Computed values

AlAg₄Te₂I₃ (space group I4̄m2, No. 119)
functional: r2SCAN+rVV10
E_f: -0.29 eV/atom

Hf₃SiO₈ (space group I4̄2m, No. 121)
functional: an optimally tuned hybrid (PBE-based)
SR exact-exchange weight from optimal tuning: 26.8 %
WF spread Ω for the orbital used to tune the hybrid: 1.11 Å²

Zr3Al (space group I4/mmm)
functional: derived from r2SCAN, and from the RPA on the lowest face (on RPBE's orbitals, with r2SCAN's relaxation)
shear modulus × atomic spacing / surface energy (RPA): 7.6

Ir₈Ta₂Si (space group P4/mmm, No. 123)
functional: DFT (r2SCAN)
E_f: -0.68 eV/atom

GaTaSi(111) surface (space group Cmcm, No. 63)
functional: DFT (r2SCAN)
γ_surf: 1.66 J/m2

CaMg7B16 (space group P6/mmm), dilute Ca solute
functional: DFT (r2SCAN)
impurity solution enthalpy: 0.11 eV
dopant solution enthalpy ΔH_sol at the solid solubility limit: 2.03 eV
volume change per dopant atom: 7.4 Å^3
solute-vacancy binding energy: 0.20 eV

InZnAsTe (space group R3m, No. 160)
functional: hybrid DFT (HSE06)
computed minimum direct band gap: 1.02 eV
computed Eg^SOC: 0.81 eV

Ti₃Be₂N₄ (space group R3̄m, No. 166)
functional: DFT (r2SCAN)
E_f: -1.54 eV/atom

WScO₅ (space group C2/c, No. 15)
functional: r2SCAN+U
bulk modulus B: 29 GPa

Cu₂Sr₃O₆ (space group I4/mmm, No. 139), neutral O-site vacancy (V_O)
functional: DFT (r2SCAN)
net moment change per monovacancy (ΔM_vac): 1.53 Bohr magnetons

RaB₂O₄(101̄1) surface (space group R3̄, No. 148)
functional: r2SCAN+rVV10
remark: perhaps lowered by a distortion
γ_surf: 0.50 J/m2

Be₈Ag₁₆Ge₇TeO₃₂ (space group C2, No. 5)
functional: hybrid DFT (HSE06)
net magnetization: 0.00 μ_B/atom

Al₂Ni₂Si (space group P3̄m1, No. 164)
functional: DFT (r2SCAN)
ρ: 5.13 g/cm3
formation energy with respect to competing phases: 15 meV per atom
cohesive energy per atom: 4.82 eV/atom
electronic DOS g(EF): 0.24 per eV per atom

Ce3Ga5O12 (space group Ia-3d)
functional: DFT (r2SCAN)
computed band gap Eg: 0.13 eV

Al₂GaGe₂As₃(101̄7) surface (space group R3m, No. 160)
functional: DFT (r2SCAN)
γ_surf: 1.02 J/m2

Sn₂Co₃Zr₂ (space group Pn3̄m, No. 224), elements: metals
functional: DFT (r2SCAN)
minimum site-exchange energy of two unlike atoms: 3.02 eV

BaSr2PdBO2N (space group P4/nmm)
functional: r2SCAN+rVV10
bulk modulus B: 95 GPa

AuPdSc₂ (space group Fm3̄m, No. 225)
functional: DFT (r2SCAN)
mean atomic volume: 18.6 Å³ per atom

vanadium(V) oxide (space group P2₁/c, No. 14)
functional: r2SCAN+U
ρ: 3.22 g/cm3
formation energy with respect to competing phases: 12 meV per atom
measured: V2O5 (Pmmn): density 3.35 g/cm³ (298 K)

AlZn₁₂MgLiGeF₃₂ (space group P1, No. 1)
functional: hybrid DFT (HSE06)
computed Eg^SOC: 4.93 eV

Al₆Fe₅Mn (space group Cmmm, No. 65)
functional: DFT (r2SCAN)
E_f: -0.27 eV/atom

Sc₁₆HgSr₇Se₃₂ (space group C2/m, No. 12)
functional: HSEsol
ρ: 4.59 g/cm3
formation energy with respect to competing phases: 47 meV per atom

Sn₃Be₂Se₃S₃Cl₄ (space group P1̄, No. 2)
functional: hybrid DFT (HSE06)
computed minimum direct band gap: 1.80 eV

Ti₂ZnN₃ (space group R3m, No. 160)
functional: DFT (r2SCAN)
mean atomic volume: 10.2 Å³ per atom